Computed values

trigonal HfS2 [P-3m1], 1T polytype, in shear on (0001) along [-1100], other stresses relaxed by r²SCAN+rVV10 (remark: the indices depend on the axes' setting, which may be turned 180° about c from the usual one) => gap between the layers (at 0% shear strain) 3.000 Å, gap between the layers (at 1.4% shear strain) 3.001 Å, gap between the layers (at 3.5% shear strain) 3.016 Å, gap between the layers (at 7% shear strain) 3.064 Å, gap between the layers (at 10.5% shear strain) 3.139 Å, gap between the layers (at 12.2% shear strain) 3.184 Å